formula & space group & case & method & result \\
\hline
MoFe4Au & F-43m & - & MACE-MPA-0 (machine-learned potential) & arithmetic mean of the Voigt and Reuss shear moduli 94.92 GPa; modulus of elasticity (Hill average) 244.0 GPa; single-crystal elastic constant C11 294.6 GPa; single-crystal elastic constant C12 137.0 GPa; single-crystal elastic constant C44 107.5 GPa; Poisson's ratio from the Hill-averaged bulk and shear moduli 0.285 \\
Cr$_4$Al$_{23}$ intermetallic & P6$_3$/mmc, #194 & - & r2SCAN & volume per atom 15.2 Å3/atom \\
Rh$_5$Cu$_3$ intermetallic & Cmmm, #65 & - & HSE06 & θ$_D$^el 395.1 K \\
barium aluminum hafnium oxide BaAl$_2$HfO$_6$ & R32, #155 & - & SCAN & calculated minimum direct band gap 3.636 eV \\
VTaSi$_3$C$_5$ & Cm, #8 & - & r2SCAN & electronic DOS in a window of about ±0.2 eV centered on the Fermi energy 0.272 states/eV per atom; spin polarization near the Fermi level 54.58 %; largest atomic spin magnetic moment 0.600 μ_B \\
Ga$_2$TeS & R3m, #160 & -3% uniaxial strain along [1-100], other dimensions held & rev-vdW-DF2 & strain energy 6.395 meV atom⁻¹; uniaxial stress σ (positive in tension) -2.525 GPa \\
AlIn$_5$P$_4$As$_2$ & P3m1, #156 & - & r2SCAN & average electron effective mass 0.07 mₑ \\
CaF2-type platinum dialuminide & - & -1% uniaxial strain along [111] & MACE-MPA-0 (machine-learned potential) & strain energy 0.688 meV atom⁻¹; uniaxial stress σ (positive in tension) -1.272 GPa \\
NiCuGaAl & F-43m & - & PET-OMat-S (machine-learned potential) & arithmetic mean of the Voigt and Reuss shear moduli 35.26 GPa; modulus of elasticity (Hill average) 97.31 GPa; single-crystal elastic constant C11 146.2 GPa; single-crystal elastic constant C12 129.6 GPa; single-crystal elastic constant C44 82.11 GPa; Poisson's ratio from the Hill-averaged bulk and shear moduli 0.380 \\
hafnium manganese arsenide HfMn$_2$As$_2$ & I4/mmm, #139 & - & r2SCAN & volume per atom 14.7 Å3/atom \\
lutetium cobalt copper carbide LuCo$_3$CuC & P6/mmm, #191 & +0.8% uniaxial strain along [0001] & PET-OMat-S (machine-learned potential) & volume per atom 12.0 Å3/atom \\
lanthanum rhodium cadmium germanide La$_2$RhCd$_4$Ge$_2$ & I4/mmm, #139 & - & MACE-MPA-0 (machine-learned potential) & lowest Γ-point phonon frequency excluding acoustic modes (imaginary reported as negative) 42.96 1/cm \\
Au6Sn5 & C2/c & - & AM05 & electronic DOS in a window of about ±0.4 eV centered on the Fermi energy 0.363 states/eV per atom \\
zirconium tungsten carbide Zr$_2$WC$_2$ & P4/mbm, #127 & - & HSE06 & lowest Γ-point phonon frequency excluding acoustic modes (imaginary reported as negative) 116.5 1/cm \\
Mo$_2$Nb$_4$Si$_3$Ge & Cm, #8 & - & PBEsol & electronic DOS in a window of about ±0.4 eV centered on the Fermi energy 0.634 states/eV per atom; energy per atom referenced to the Amm2 atomic arrangement 1.191 meV atom⁻¹ \\
vanadium manganese gallium oxide VMn$_2$GaO$_6$ & R3, #146 & +1.6% biaxial strain in the (0001) plane, other dimensions held & r2SCAN & net magnetic moment μ 1.00 μ_B/atom \\